Calculated properties

| crystal | symmetry | functional | remark | result |
|---|---|---|---|---|
| CrNi14Si | Pmmm | DFT-r2SCAN | the magnetic order is undecided | magnetic moment 0.71 μB/atom |
| Na2ZnGeO4 | No. 82 | DFT-HSE06 | - | calculated band gap 4.50 eV |